First-principles data

formula; symmetry; case; method; net magnetic moment [μB per atom]
cubic MnNi7; Im-3m; same cell size and shape as MnFe7; PBEsol; 0.9
tetragonal FeNi5; P4/mmm; under biaxial strain of +3% in the (001) plane, other dimensions fixed; PBEsol; 1.0
triclinic C7H7Cl2CuN7; P-1; at 3 GPa; DD-r2SCANH; 0.0
tetragonal Mo4Fe; I4/m; -; r2SCAN-L; 0.5
tetragonal ScPd2Ni; P4/mmm; ferromagnetic configuration; PBEsol; 0.0
triclinic MnC18N5H16O4; P-1; +4.5% [001] uniaxial strain, lateral dimensions fixed; HSE06; 0.1
NbMn2Fe; P4/mmm; on the lattice of NbRu2Fe; rVV10; 1.3
MgNiSn2O6; R3; spins ferromagnetic; HSE06; 0.2